DFT results

Within r2SCAN+rVV10, wurtzite Al0.75Sc0.25N with Ga on 8.33% of the cation sites ((0001) film at -2% biaxial strain, one quasi-random Al32Sc12Ga4N48 cell, single domain) (remark: this method missed its lab check) is found to have a piezoelectric strain coefficient d33,f of a clamped thin film, normal to the film plane of 5.04 pm/V.
Within RPBE//rev-vdW-DF2, the reaction Mo(N(CH3)2)* → Mo(CH3NCH2)* + H* on Mo(110) is found to have a forward barrier E_a,fwd, referenced to the adsorbed reactant of 0.87 eV.
Within r2SCAN, monoclinic Pd5B2 (space group C2/c) (structure optimized with r2SCAN, axes chosen so that a > c > b) is found to have a v_F (Fermi-surface average) of 5.54 ×10⁵ m/s.
Within HSE06-D3(BJ)//r2SCAN+rVV10, the reaction CuBr2* → Cu vacancy + CuBr2(g) at a top Cu atom (originally bonded to 4 Cl) on CuCl2(001) (1.67 nm² cell) (remark: not checked against measurements; a lower magnetic state may exist; its electronic state is in doubt) is found to have an energy to desorb the etch product of 3.65 eV.
gaseous SiCl3(SH)⁺ (doublet, cation of: trichloro(sulfanyl)silane) was studied in ωB97X-D3(BJ), where its Hirshfeld spin population on the sulfanyl ligand equals 0.91.
The band of the Si-O stretch of OH bonded to Si (the higher in wavenumber of 2 such; one mode per cell) on α-quartz SiO2(0001) with 9.7 geminal silanols per nm² (A_cell = 1.4 nm²) was studied in r2SCAN+rVV10, where its bond length averaged over the stretching bonds equals 1.620 Å, its k_∥ (Cartesian, interatomic, along the bond) equals 27.1 eV/Å² and its band composition (share of the assigned motion) equals 77 %.
Within PBEsol ΔSCF on r2SCAN+rVV10 geometries, a surface Al atom (bonded to 6 Ni and 3 Al, and to O of the adsorbate; 0.2 Å above the adsorbate-free surface's top heavy atom; one of 2 alike) beside intact adsorbed Si(OEt)4 on pristine NiAl(110) (adsorbed at a surface density of 1.08 × 10¹⁴ per cm²) (remark: its lab check passed, but had no case like this; partly dissociated, with a bond stretched by over 18%) is found to have a ΔBE(Al 2p3/2) vs. the substrate peak of 0.35 eV.
Within r2SCAN, an In atom (bonded to 5 O; 2.24 Å from the defect) at an O vacancy (charge +2; the missing O was bonded to 1 In and 2 Zn; nearest metals In at 2.2 Å, Zn at 2.4 Å, Zn at 2.5 Å, Ga at 2.7 Å and Ga at 2.8 Å) in amorphous form of InGaZnO4 (remark: not checked against measurements; a learned potential made the glass; without the cell's charged background, about 0.2 eV higher per unit of positive charge; with the core hole its sign may differ) is found to have an In 1s binding energy shift in the initial-state approximation, relative to the In mean in the pristine film of 0.44 eV and an In 1s binding energy shift without final-state effects, relative to the same atom in the absence of the defect of 0.33 eV.
GeCl3(O2CH)⁻(g) → GeCl3⁻(g) + O2CH(g) was studied in ωB97M-V//ωB97X-D3(BJ) (remark: not checked against measurements), where its D(0 K) equals 1.91 eV.
a near-interface N dangling bond back-bonded to two Si for Si3N4 on polar GaN faces (2.7 Å into the amorphous Si3N4 from interface 1, the Ga face, (0001), of GaN against Si3N4, total charge 0, reaction: N-H + H′2 → N-H′ + HH′) was studied in r2SCAN (remark: one path at one site in one model; the bonds that change differ from those named; not checked against measurements), where its energy of the final state relative to the initial state equals -1.08 eV.
An In atom (bonded to 5 O; 3.91 Å from the defect) at an O vacancy holding one H (charge +1; as H on metal; the missing O was bonded to 2 In and 2 Zn; nearest metals Zn at 1.9 Å, In at 2.0 Å, In at 2.2 Å, Zn at 2.4 Å and Zn at 3.0 Å) in a-InGaZnO (In:Ga:Zn = 5:1:6) was studied in LAK on r2SCAN geometries (remark: such values missed their lab check, which had only other elements; a learned potential made the glass), where its quadrupole coupling constant C_Q of ¹¹⁵In equals -316 MHz.
Within r2SCAN, an In atom (bonded to 6 O; to 5 O without the defect; 3.37 Å from the defect) at an O vacancy (charge 0; the missing O was bonded to 3 In and 1 Ga; nearest metals Ga at 1.6 Å, In at 1.8 Å, In at 2.4 Å, In at 2.7 Å and In at 3.4 Å) in a-InGaZnO (In:Ga:Zn = 3:1:1) (remark: not checked against measurements; a learned potential made the glass; with the core hole its sign may differ) is found to have an In 1s binding energy shift in the initial-state approximation, relative to the In mean in the pristine film of 0.17 eV and an In 1s binding energy shift without final-state effects, relative to the same atom in the absence of the defect of 0.03 eV.
H-adatom-decorated Ta_Mo in isolated 1L 2H-MoTe2 was studied in HSE06 (remark: the same atoms are lower as another defect; not checked against measurements), where its formation energy when neutral (from bcc Ta, H2 gas and bcc Mo) equals 0.23 eV.
A C atom (bonded to O and Mo; one of 5 alike) of intact adsorbed Mo(CO)6 on clean monoclinic HfO2(-111) surface (adsorbed at a surface density of 0.76 × 10¹⁴ per cm²) was studied in r2SCAN ΔSCF on r2SCAN+rVV10 geometries (remark: its lab check passed, but had no case like this), where its C 1s XPS binding energy referred to the vacuum level of the surface before adsorption and calibrated to a single measured peak equals 291.94 eV.
gaseous InMe(NMe3) (name: methyl(trimethylamine)indium) was studied in ωB97M-V without VV10//ωB97X-D3(BJ), where its magnitude of the dipole moment equals 3.44 D.
a free pair of neutral vanadium and cadmium atoms (zero of energy at infinitely separated atoms, lowest electronic state obtained) was studied in scalar-relativistic CCSD(T) (remark: not checked against measurements), where its interaction energy ΔE_int at 1.3 Å equals 42.21 eV, its interaction energy ΔE_int at 1.4 Å equals 28.58 eV, its interaction energy ΔE_int at 1.5 Å equals 19.47 eV, its interaction energy ΔE_int at 1.6 Å equals 13.37 eV, its interaction energy ΔE_int at 1.8 Å equals 6.370 eV and its interaction energy ΔE_int at 2 Å equals 2.989 eV.
Within optB88-vdW on rev-vdW-DF2 geometries, an ordered monolayer of the phosphonic acid C12H24F3O3P (R-PO(OH)2 → RPO3H* + H*, R = 12,12,12-trifluorododecyl, H* on a surface anion) on pristine α-Al2O3(0001) (3.83 × 10¹⁴ molecules/cm², 3 per cell) (remark: this kind of calculation missed its lab check; such changes were mostly too negative; includes a rearrangement of the surface) is found to have a Φ_coated − Φ_uncoated (step in E_vac at zero band bending) of 0.54 eV.
Within HSE06-D3(BJ)//r2SCAN+rVV10, the etch step SOCl2(g) → Cl (on 3 Mo) + SOCl (near the surface, with no covalent bond to it) (SOCl2 breaking its S-Cl bond) on monolayer MoS2, with one top S in 16 missing (1.40 nm² slab model) (remark: not checked against measurements) is found to have an E_ads = E(surface + reactant) − E(surface) − E(reactant) of -0.56 eV.
gaseous CF3OCF3 (name: bis(trifluoromethyl) ether) was studied in r2SCAN-D4//ωB97X-D3(BJ) (remark: this method's mean absolute error is over its lab check's limit), where its IP_vert equals 13.40 eV.
The reaction [C5H6O2]H* + Hf(NMe2)4 → [C5H6O2]Hf(NMe2)3* + HNMe2 (Hf(NMe2)4 = tetrakis(dimethylamido)hafnium) at a full inhibitor layer of acetylacetone (enol) (bound by Hacac → C5H7O2* + ½ H2; 2.4 per nm²) on bare platinum(111) (at a gas pressure of 10 Pa, in a 1.67 nm² simulation cell) was studied in transition-state theory on optB88-vdW//r2SCAN+rVV10 (remark: not checked against measurements; with estimated vibrations), where its k_B T² d ln k/dT for the reaction from the adsorbed state at 250 °C equals 0.14 eV, its common logarithm of the forward reaction rate coefficient (per second, from the adsorbed state) at 250 °C equals 11.7, its log10(k_−1/s⁻¹) for the reverse step at 250 °C equals -1.6, its E_a for desorption of the gaseous product (Arrhenius, 250 °C) equals 0.78 eV, its log10 of the desorption rate constant of the gaseous product in s⁻¹ at 250 °C equals 10.0 and its log10 of the reaction probability at 250 °C equals -1.2.
Rh in place of one Si atom in the top plane of the Si-terminated C54-TiSi2(111) surface (axes a < b < c) was studied in RPBE on rescaled rev-vdW-DF2 geometries (remark: the same calculation in rev-vdW-DF2 missed its lab check on pure metals; the clean surface is partly reconstructed), where its reaction energy ΔE for host + Rh(s) → Rh-substituted host + Si(s) equals 0.20 eV and its impurity segregation energy, E(this site) − E(same site type 4.4 Å deep) equals -0.19 eV.
A substitutional In impurity complexed with a single vacancy in silicon (μ_tot(q = -1) = 2 μB, μ_tot(q = -2) = 1 μB) was studied in HISS (remark: it has rearranged away from the named sites; the spin is unsure; such values missed their lab check), where its energy released on relaxing charge state -1 from the equilibrium geometry of charge state -2 to its own equals 0.05 eV, its HR factor, q = -1, starting at the q = -2 geometry equals 5.3, its effective mode energy in charge state -1, one-dimensional -1/-2 configuration coordinate equals 9 meV, its energy released on relaxing charge state -2 from the equilibrium geometry of charge state -1 to its own equals 0.08 eV, its HR factor, q = -2, starting at the q = -1 geometry equals 6.5 and its effective mode energy in charge state -2, one-dimensional -1/-2 configuration coordinate equals 12 meV.
[PbCl2(OH)]− in water (singlet, trigonal-pyramidal structure) was studied in B3LYP-D4/C-PCM with no outer waters, where its minimum Pb–Cl bond length equals 2.717 Å, its max. Pb-Cl bond distance equals 2.731 Å and its Pb–O(hydroxo) bond length equals 2.250 Å.
Within LAK + Landauer transport, the fcc Ir(111) / melt-quenched TaN (≈ 20 Å) / fcc Ir(111) trilayer (lowest-energy configuration among 3 small samples, ordered bottom → top, parallel close-packed directions, leads aligned to each other) (remark: the same calculation in r2SCAN missed its lab check on sharp joins of pure metals; a learned potential made the glass) is found to have an area-normalized resistance of 9.96 fΩ m², a ⟨R⟩, average electron reflection probability of 94.9 % and a Landauer conductance per unit area of 0.09527 ×10¹⁵ S/m².